Computed values

- amorphous WO3 with 4.1 OH per nm² (a model of tungsten's native oxide) versus amorphous SiO2 with 4.1 OH per nm², initial uptake of (cyclopentadienyl)tris(dimethylamido)hafnium with no inhibitor, precursor at 10 Pa: transition-state theory on r2SCAN+rVV10 (no better than guessing on published processes) (remark: this method missed its lab check on sticking probabilities; first steps on ideal surfaces, not a film's selectivity; one patch of a glass that a learned potential made; the slab has a lower form; this approach missed its lab check on selectivity; uptake on oxidised W may be too high) log₁₀ of the uptake-rate ratio of oxidized W to SiO2 at 150 °C 0.0, log₁₀ of the uptake-rate ratio of oxidized W to SiO2 at 250 °C 0.0, log₁₀ of the uptake-rate ratio of oxidized W to SiO2 at 350 °C 0.0